Simulation summary

RhCu3 [I4/mmm], (100) surface, 7.3 Å film
functional: LDA
electronic density of states near the Fermi level (within about 0.2 eV): 0.862 states/eV per atom

Ni3AgAl4(110) surface [P4/mmm], film 10.2 angstroms in thickness
functional: HSE06
electronic density of states near the Fermi level (within about 0.2 eV): 0.257 states/eV per atom